Calculated properties

When a sheet of Sb2SSeTe is calculated with DFT (PBE) (remark: doubtful), the EA is 4.55 eV. We ran DFT (PBE) on a sheet of SnPtS4 (P2/m) (3 layers) and found that its EA is 4.91 eV.